When FeIrCl$_6$ [Fdd2] is calculated with r2SCAN+U+rVV10, the largest atomic moment is 4.03 μB, the magnetisation is 0.00 T and the lead of parallel spins over the best other order is -1.5 meV per magnetic atom.
When KMg$_2$Mn$_2$As$_3$ [P4mm] is calculated with DFT-r2SCAN, the largest atomic moment is 4.06 μB, the magnetisation is 0.00 T and the lead of parallel spins over the best other order is -350 meV per magnetic atom.